BaF$_6$Ru (#166) | optPBE-vdW | net spin moment: 0.25 μB/atom
Er$_2$SbSe (#166) | mBEEF | net spin moment: 1.25 μB/atom
L12 Pd$_3$V, +2.4% biaxial (111) strain at constant perpendicular cell length | r2SCAN+rVV10 (remark: not the ground state) | net spin moment: 0.37 μB/atom
HfO$_7$Si$_2$V (#5), under an applied pressure of 1.5 GPa | SCAN | net spin moment: 0.27 μB/atom
L10 RhV, fixed VPt cell | DFT (PBEsol) | net spin moment: 0.00 μB/atom
FeAsF6 (R-3) | r2SCAN meta-GGA (remark: not the ground state) | net spin moment: 0.62 μB/atom
Al$_2$Fe$_7$ (#164), under an applied pressure of 6 GPa | PBEsol+SOC | net spin moment: 1.62 μB/atom
As$_2$CrHf (#164), +2% biaxial (0001) strain at constant perpendicular cell length | HSEsol | net spin moment: 0.00 μB/atom